Simulation summary

HSE06 gives Cd<sub>3</sub>S<sub>2</sub>Se [Immm] a calculated widest gap in the density of states around E<sub>F</sub> of 0.702 eV and a calculated HOMO-LUMO gap of 0.702 eV. r²SCAN gives a (100)-oriented CrV<sub>7</sub> surface [I4/mmm] (4.2 Å film) a D(E) averaged from about 0.2 eV below to about 0.2 eV above E<sub>F</sub> of 1.525 states/eV per atom. PBEsol gives CaO<sub>6</sub>Ra<sub>2</sub>Se [Fm-3m] a G<sub>VRH</sub> of 68.16 GPa, a Young's modulus (Voigt–Reuss–Hill average) of 171.3 GPa, an elastic constant C<sub>11</sub> of 205.8 GPa, an elastic constant C<sub>12</sub> of 73.31 GPa and an elastic constant C<sub>44</sub> of 69.48 GPa. PET-OMAD-S+D3(BJ) (machine-learned potential) predicts that Hf3TiS2Se6 [C2] has a G<sub>VRH</sub> of 33.70 GPa, a Young's modulus (Voigt–Reuss–Hill average) of 80.99 GPa and a ν<sub>VRH</sub> of 0.201. PBEsol predicts that a neutral tantalum vacancy defect (v<sub>Ta</sub>) in CNTa<sub>2</sub> [Cmc2<sub>1</sub>] (32-atom cell) has a D(E) averaged from about 0.4 eV below to about 0.4 eV above E<sub>F</sub> of 0.456 states/eV per atom. HSE06 predicts that the (010) face of WAs<sub>2</sub> (tungsten diarsenide) [C2/m] (9.9 Å film) has a D(E) averaged from about 0.2 eV below to about 0.2 eV above E<sub>F</sub> of 0.232 states/eV per atom. PBEsol predicts that gold replacing titanium (Au<sub>Ti</sub>) in AlCTi<sub>3</sub> [C2/m] (1 in 21) has a D(E) averaged from about 0.4 eV below to about 0.4 eV above E<sub>F</sub> of 0.686 states/eV per atom. HSE06 predicts that monoclinic europium orthoniobate has a largest local magnetic moment (spin contribution) of 5.966 μ_B. r2SCAN+SOC gives a (010)-oriented CdN<sub>2</sub>Si surface [Pna2<sub>1</sub>] (10.0 Å film) an electron affinity (EA) of 3.90 eV. HSE06 gives antimony replacing cobalt (Sb<sub>Co</sub>) in Heusler AlCo<sub>2</sub>Ta (1 in 16) a substitution energy of 3.14 eV. r²SCAN gives Co substituting for Sc in rock-salt ScS [Fm-3m] (1 in 16) a lattice constant a of 5.225 Å, an average nearest-neighbor distance at the 6-coordinate dopant site of 2.397 Å and a relative change in mean atomic volume of 0.377 %. HSE06 gives a (10-10)-oriented Al<sub>3</sub>PdZr<sub>2</sub> surface [P6<sub>3</sub>/mmc] (13.9 Å film) a WF of 3.74 eV.